At the rVV10 level, C5H8S3 in C2/c shows a bulk modulus of 12 GPa.